DFT results

When the (11-20) surface of MgCd3Se3Te [P3m1] (8.7 Å film) is calculated with DFT (r2SCAN), the EA is 3.87 eV.

We ran DFT (PBEsol) on a (101̄1)-oriented Co₇Pt₆ surface [R3̄m, no. 166] (12.1 Å thin film) and found that its electron work function is 5.08 eV.

We ran PET-MAD-S 1.6 (machine-learned potential) on Hᵢ⁰ in YScSe₂ [R3m, no. 160] (supercell size: 28 atoms, reference: pure elements) and found that its formation energy E_f is -0.83 eV.

When Rh substituting for In in PtIn2 [Fm-3m] (1 in 16) is calculated with WC (remark: doubtful: it includes the strain energy of another functional's geometry), the substitution energy E_sub is 1.07 eV.

We ran PET-OMat-S (machine-learned potential) on Al substituting for Hg in Cd2HgS2Se [Cmc21] (1 in 6) and found that its substitution energy E_sub is -1.59 eV.

When In_Mg⁰ (next to 4 In, 6 Mg and 2 Zn) in Mg₅ZnIn₂ [C2/m, no. 12] (32-site supercell) is calculated with HSE12s, the DOS within ~0.4 eV of EF is 0.338 states/eV per atom.

When the (11-20) surface of Y2ScN3 [P-3m1] (6.7 Å film) is calculated with DFT (PBEsol), the VBM depth below vacuum is 3.02 eV.

We ran DFT (PBEsol) on Be substituting for Li in Li2O [Fm-3m] (1 in 32) (remark: doubtful) and found that its substitution energy E_sub is 2.55 eV.

When a (112̄0)-oriented MgZnGa surface [P6̄m2, no. 187] (13.0 Å thin film) is calculated with HSEsol (remark: doubtful: it includes the strain energy of another functional's geometry), the surface energy is 0.96 J/m².

When a (100)-oriented Sr₃Mg₂Zn₇ surface [C2/m, no. 12] (9.3 Å thin film) is calculated with DFT (PBEsol), the DOS within ~0.2 eV of EF is 0.584 states/eV per atom.

We ran DFT (r2SCAN) on CrNiP [Pnma] (remark: not the ground state; doubtful) and found that its formation energy per atom is -0.61 eV atom⁻¹.

We ran DFT (r2SCAN) on a (112̄0)-oriented Ti₄AlSnC₂ surface [P6̄m2, no. 187] (7.7 Å thin film) and found that its mean distance to the closest neighbouring atom is 2.234 angstrom, its geometric slab thickness excluding atomic radii is 6.786 angstrom and its shortest interatomic distance is 2.001 angstrom.

When Li4CuNBr2 [Immm] is calculated with DFT (r2SCAN), the lattice parameter a is 3.675 angstrom, the length of lattice vector b is 6.278 angstrom, the cell parameter along the c axis is 11.93 angstrom, the crystal density is 3.198 g/cc, the mean distance to the closest neighbouring atom is 2.114 angstrom and the shortest interatomic distance is 1.838 angstrom.

When Y_Pd⁰ (4-fold site) in YPd₆Ga₄ [P6̄m2, no. 187] (supercell size: 33 atoms, reference: pure elements) is calculated with DFT (PBEsol), the formation energy E_f is 1.53 eV.

We ran DFT-LDA on a neutral Se vacancy (next to 2 Hf and 1 Sn) in a sheet of HfSn2S2Se4 (27-atom cell) and found that its EA is 5.57 eV.

When Zn_Au⁰ (next to 2 Ag, 3 Au and 7 Zn) in Au₅Ag₂Zn₅ [C2/m, no. 12] (36-site supercell) is calculated with hybrid DFT (HSE06) (remark: doubtful), the DOS within ~0.4 eV of EF is 0.249 states/eV per atom.